Calculated properties

HSE06 on r2SCAN+rVV10 geometries predicts that Zn-Si co-doped h-BN-like AlN (16.7% Zn, 16.7% Si of cation sites), constrained to be planar (epitaxial constraint: wurtzite-phase (0001), biaxial strain -1%, single quasirandom configuration, Al32Zn8Si8N48) (remark: not checked against measurements) has a highest occupied level with respect to that of the wurtzite film, using the anions for alignment of 0.29 eV and a lowest unoccupied level with respect to that of the wurtzite film, using the anions for alignment of 0.06 eV.

HSE06 on r2SCAN+rVV10 geometries predicts that Zn-Hf co-doped h-BN-like AlN (8.33% Zn, 8.33% Hf of cation sites), constrained to be planar (epitaxial constraint: wurtzite-phase (0001), biaxial strain +1%, single quasirandom configuration, Al40Zn4Hf4N48) (remark: not checked against measurements) has a highest occupied level with respect to that of the wurtzite film, using the anions for alignment of 0.87 eV and a lowest unoccupied level with respect to that of the wurtzite film, using the anions for alignment of 0.44 eV.

HSE06 on r2SCAN+rVV10 geometries predicts that ZnO, layered hexagonal, buckling suppressed by constraint, Ca dopant on 25% of cation sites (epitaxial constraint: wurtzite-phase (0001), biaxial strain +3%, single quasirandom configuration, Zn36Ca12O48) (remark: not checked against measurements) has a highest occupied level with respect to that of the wurtzite film, using the anions for alignment of 0.09 eV and a lowest unoccupied level with respect to that of the wurtzite film, using the anions for alignment of 0.26 eV.

HSE06 on r2SCAN+rVV10 geometries gives GaN, layered hexagonal, buckling suppressed by constraint, In dopant on 16.7% of cation sites (epitaxial constraint: wurtzite-phase (0001), biaxial strain +3%, single quasirandom configuration, Ga40In8N48) (remark: not checked against measurements) a highest occupied level with respect to that of the wurtzite film, using the anions for alignment of 0.22 eV and a lowest unoccupied level with respect to that of the wurtzite film, using the anions for alignment of 0.29 eV.